Task: estimate the transition-state theory on r²SCAN+rVV10 result for the reaction O-WCl5* + NH3 → O-WCl4(NH2)* + HCl (co-reactant's ligand exchange; following O-H* + WCl6 → O-WCl5* + HCl; the grafted W is bonded to one O of the surface) on hydroxylated α-cristobalite SiO2(101) (single silanols, 4.9 OH/nm²) (1.63 nm² cell) (remark: this method missed its lab check on barriers).
Answer: log10 of the barrier-crossing rate in s⁻¹ per vacant site from the gas phase at 100 °C and 1 Torr -3.7, log10 of the barrier-crossing rate in s⁻¹ per vacant site from the gas phase at 200 °C and 1 Torr -2.4, log10 of the barrier-crossing rate in s⁻¹ per vacant site from the gas phase at 300 °C and 1 Torr -1.4, log10 of the barrier-crossing rate in s⁻¹ per vacant site from the gas phase at 400 °C and 1 Torr -0.8, decadic logarithm of the unimolecular rate constant (s⁻¹) for reaction of the adsorbed complex at 100 °C -2.6 and decadic logarithm of the unimolecular rate constant (s⁻¹) for reaction of the adsorbed complex at 200 °C 0.5